Calculated properties

α-cristobalite SiO2(101) with 4.9 single silanols per nm², band of the O-C stretch of CH3 bonded to O (mixed with the Hf-O stretch of O bonded to C and Hf; the higher in wavenumber of 2 such; one mode per cell) at the reacting site after the step O-Hf(OMe)3* + H2S → O-Hf(OMe)2(SH)* + MeOH (earlier: Hf(OMe)4 monomer binds at O-H and loses OMe as MeOH), 1.6 nm² cell | PBEsol (remark: not checked against measurements; the product may have lower forms; rough, from few k-points) | integrated IR absorption intensity per cell, summed over both in-plane polarisations 250 km/mol